DFT results

Crystal & Space group & Theory & Result \\
\hline
AuBaSb & P6$_3$/mmc, hexagonal & r²SCAN & Q$_{LSP}$ (−ε′/ε″) at 633 nm 0.00; reflectivity R(λ = 633 nm) 51 %; daylight transmittance at a film thickness of 10 nm 24 %; 633 nm reflectivity contrast between light polarizations 8 points; avg. imaginary dielectric constant from band-to-band transitions (800–2500 nm) 8.7; volume-normalized absorption cross-section of a small spherical particle in water, averaged over λ = 700–1350 nm 2.2 μm² per μm³ \\
Cu$_3$La$_3$P$_4$ & I$\bar{4}$3d, cubic & HSE & calculated band gap E$_g$ 1.00 eV \\